[SevenNet-l3i5 (machine-learned potential)] Ge3Si3N8 (P31c): ΔHf = -0.6 eV atom⁻¹